Calculated properties

Zn5Hg2Se7 (space group #119) by SCAN+rVV10 → electron band mass 0.07 m_e
As4Se2S3 (space group #15), uniaxial [100] strain of -2.4% by MGGAC → electron band mass 0.58 m_e
Sn2Mg2P3Sb (space group #5) by DFT-PBEsol → electron band mass 0.11 m_e
BiAlO3 (space group #12) by TASK → electron band mass 0.77 m_e
GaAl4NP4 (space group #44) by PBEsol+D3(BJ) → electron band mass 0.19 m_e
Cd4Mg2Se4TeS (space group #8), same cell size and shape as Mg2Zn4Se4TeS by DFT-PBEsol (remark: doubtful: a control may not isolate what it is meant to, or may not be quite as described) → electron band mass 0.13 m_e
BiAuCs2 (space group #63) by hybrid DFT (HSE06) → electron band mass 0.22 m_e
Pd2Rb3CsH8 (space group #81), at 4 GPa by DFT (LDA) → electron band mass 1.05 m_e
pyrochlore-type scandium pyrosilicate by DFT (r2SCAN) → electron band mass 1.81 m_e
zircon-type ScPO4 (space group I41/amd) by DFT-PBEsol (remark: doubtful) → electron band mass 2.41 m_e
C10H16N4O4 (space group #14) by rVV10 → electron band mass 4.94 m_e
AgNCO (space group #160) by mBJ → electron band mass 0.74 m_e